Simulation summary

crystal & system & method & pore dilation, mean in-plane movement of the nearest O atoms away from the guest [Å] & pore dilation, mean in-plane movement of the nearest Si atoms away from the guest [Å] \\
\hline
one H2S molecule on free-standing pristine hexagonal bilayer SiO2 & at the transition state for passing through & r²SCAN+rVV10 & 0.17 & 0.05 \\